According to DFT-r2SCAN, Ba$_2$Ge in Fm$\bar{3}$m has an energy of formation of -0.60 eV/atom. According to DFT-r2SCAN, interstitial He in ZrPtGe in P-62m has a change of the cell's net moment with one He atom added of 0.00 μB.